Calculated properties

Compound & System & Method & Remark & Shortest Ru_ads–Co_surf bond distance [Å] \\
\hline
ruthenocene on clean Co(0001) & non-dissociative adsorption, θ = 1.19 nm⁻² & vdW-DF2 & partly dissociated, with a bond stretched by over 18%; at best metastable, as a reacted form is lower in r2SCAN+rVV10 & 2.49 \\